Computed values

* α-cristobalite SiO2(101) with 4.9 single silanols per nm², band of the skeletal bend at N bonded to two C and Hf (mixed with the torsion of CH3 bonded to N; Hf-N stretch of N bonded to two C and Hf; one mode per cell) at the reacting site after the step O-Hf(C5H5)(NMe2)2* → O-HfH(C5H5)(NMe2)* + MeN=CH2 (earlier: HfCp(NMe2)3 binds at O-H and loses NMe2 as HNMe2), 1.6 nm² cell: DFT-PBEsol (remark: not checked against measurements; the product may have lower forms) integrated IR absorption intensity per cell, polarised along the surface normal 1.5 km/mol
* the gas-phase dissociative electron attachment e⁻ + AlCl(NMe2)2 → Al(NMe2)2 + Cl⁻: B2GP-PLYP-D3(BJ)//ωB97X-D3(BJ) (remark: not checked against measurements) thermochemical reaction threshold ΔE(0 K) 1.70 eV
* beta-Ga₂O₃ in C2/m, Ti at an interstitial site (Tiᵢ), in the growth that favours it most, with chemical potentials relative to the elements of -3.27 eV for Ti: r²SCAN with HSE06 band edges (remark: a lower state may be missing; not checked against measurements) formation energy E_f of the defect with charge +2 for a Fermi level at the top of the valence band -2.11 eV
* the Si-terminated fluorite CoSi2(111) / 8.2 B atoms per nm² / Si-terminated fluorite CoSi2(111) junction, listed from the bottom up, close-packed rows parallel, the two leads twinned: LAK + Landauer transport (remark: the same calculation in r2SCAN missed its lab check on sharp joins of pure metals; an idealized interface) areal resistance 1.33 fΩ m², R̄ 52.3 %, Landauer conductance divided by cross-sectional area 0.3922 ×10¹⁵ S/m²
* a-In₂O₃, O atom (bonded to 4 In; 3.50 Å from the defect) at interstitial H (charge -1; as a hydroxyl; nearest metals In at 2.6 Å, In at 2.7 Å, In at 3.0 Å, In at 3.1 Å and In at 3.2 Å): LAK on r²SCAN geometries (remark: such values missed their lab check; a learned potential made the glass; it may ionize in a larger cell; metals trap two of the electrons, and in HSE06 such forms are almost never as stable as charge +1; includes a lasting rearrangement of the glass) oxygen-17 quadrupolar coupling C_Q 1.29 MHz
* antipolar orthorhombic Pbca ZrO₂, clamped to the polar phase's (111) plane at +3% biaxial strain, in its own lowest orientation: r²SCAN+rVV10 average Bader charge of Zr 2.69 e, average Bader charge of O -1.35 e
* polar orthorhombic (Pca21) Hf0.5Zr0.5O2 with Ti on 18.8% of the cation sites, stress-free, one quasi-random Hf13Zr13Ti6O64 cell, uniform polarization reversal with oxygen crossing the cation planes, through Pbcm: r²SCAN+rVV10 transition-state cell volume normalised by the number of cation sites 31.88 Å3, calculated band gap (at the transition state) 3.28 eV
* reaction AlH(acac)* → Al(acac)* + H* on Al/Ni-terminated NiAl(110), acac: acetylacetonate: RPBE//rev-vdW-DF2 (remark: this method puts whole depositions too far uphill) reaction energy relative to isolated adsorbed species, without coadsorbate interactions -0.07 eV
* clean Co(0001) surface, surface Co atom (bonded to 9 Co, and to Cl of the adsorbate; 0.1 Å above the adsorbate-free surface's top heavy atom; one of 6 alike) beside reacted MoCl5 (split into Cl4Mo (on Co) and Cl (on Co)), coverage 1.19 per nm²: PBEsol ΔSCF on r²SCAN+rVV10 geometries (remark: its lab check passed, but had no case like this; its calibration, in a metal, may not carry over; other products may be lower; about the mean of a spin-split line) Fermi-referenced Co 2p3/2 XPS binding energy calibrated to a single measured peak 778.11 eV
* amorphous indium-zinc oxide (5:1 In:Zn), In atom (bonded to 5 O; 3.69 Å from the defect) at an O vacancy (charge 0; the missing O was bonded to 3 In and 1 Zn; nearest metals In at 1.8 Å, Zn at 2.4 Å, In at 2.6 Å, In at 2.7 Å and In at 3.0 Å): DFT-r2SCAN (remark: such values missed their lab check, which had only other elements; a learned potential made the glass; it may ionize in a larger cell) ¹¹⁵In NQCC (C_Q) 152 MHz, asymmetry parameter of the nuclear quadrupole interaction 0.83
* InP (indium phosphide), P-site vacancy (V_P), net spin 1 μB at charge 0 and 0 μB at charge -1: DFT-r2SCAN (remark: one charge is never the lowest (negative U); such values missed their lab check) lattice relaxation energy in charge state 0, starting from the relaxed structure of charge state -1 0.30 eV, Huang–Rhys S of the final charge state 0 after a vertical transition at the geometry of charge state -1 33, effective vibrational energy ħΩ of the charge 0 state along the 0/-1 configuration coordinate 8 meV, lattice relaxation energy in charge state -1, starting from the relaxed structure of charge state 0 0.39 eV, Huang–Rhys S of the final charge state -1 after a vertical transition at the geometry of charge state 0 32, effective vibrational energy ħΩ of the charge -1 state along the 0/-1 configuration coordinate 12 meV
* isolated slab with 2 metal-atom layers built from bulk P42/nmc Hf₀.₅Zr₀.₅O₂ in the (001) orientation, indexed on a 3.6 × 3.6 × 5.2 Å cell, Hf and Zr in alternate planes, with 2 H2O taken up on each face per 26 Å² cell: r²SCAN+rVV10 (remark: not checked against measurements; the film left that phase as it relaxed, and what it became depends on the search) cation layer 1–2 spacing (surface layer = 1, avg. of both sides) 2.538 Å
* alpha-Al2O3 in R-3c, C on Al's site next to Ca on Al's site, charge -2, C1 symmetry, local vibrational mode: the 2nd highest of 2, mainly a stretch of O-C: HSE06 at r²SCAN's lattice (remark: its lab check passed, but had no case like this) ω_harm 1093 cm^-1
* ordinary carbon-carbon bond near the boundary between SiO₂ and the polar faces of the 4H polytype of SiC (model 4), 1.1 Å into the 4H-SiC from interface 1, the Si face, (0001), of 4H-SiC against SiO2, total charge +1, reaction: among the atoms of C-H-C, a step that breaks C-H and forms C-C and O-H: HISS + transition-state theory with a kT/h prefactor (remark: one path at one site in one model; a more direct path may be much lower; not checked against measurements) log10(k_forward [s⁻¹]), ZPE included, at 125 °C -6.2, log10(k_forward [s⁻¹]), ZPE included, at 400 °C 1.8
* H/Si(001)-(2×1), H-covered everywhere but the reaction site, reaction SiH4(g) → SiH3* + H* (dissociative adsorption) at the two atoms of one dimer (bare Si and bare Si), 2.36 nm² cell: transition-state theory on rev-vdW-DF2//r²SCAN+rVV10 (remark: r2SCAN+rVV10 missed its lab check on barriers) log10 of the rate in s⁻¹ per unoccupied site for gas-phase reactant at 1 Torr crossing the barrier at 400 °C 2.3, log10 of the rate in s⁻¹ per unoccupied site for gas-phase reactant at 1 Torr crossing the barrier at 600 °C 2.5, log10 of the rate in s⁻¹ per unoccupied site for gas-phase reactant at 1 Torr crossing the barrier at 800 °C 2.6, log10 of the rate in s⁻¹ per unoccupied site for gas-phase reactant at 1 Torr crossing the barrier at 1000 °C 2.8, log10 of the rate coefficient in s⁻¹ for crossing the barrier out of the adsorbed state at 400 °C 9.9, log10 of the rate coefficient in s⁻¹ for crossing the barrier out of the adsorbed state at 600 °C 10.3
* ZnInGaO₄ (zinc indium gallium oxide) in R3m, As-on-Ga substitution (As_Ga), ordered model, charge +2, no free-carrier scattering, 1e20 defects/cm³, averaged over directions: HSE06 (partly with r²SCAN force constants) + T-matrix and Boltzmann transport (remark: the same calculation in r2SCAN missed its lab check on dopants that give free carriers; the defect's scattering is probably a little low; the real, disordered material conducts heat much less well) lattice thermal conductivity κL at 300 K for a boundary mean free path of 20 nm 5.25 W m⁻¹ K⁻¹, lattice thermal conductivity κL at 300 K for a boundary mean free path of 100 nm 9.36 W m⁻¹ K⁻¹, lattice thermal conductivity κL at 300 K for a boundary mean free path of 1000 nm 16.0 W m⁻¹ K⁻¹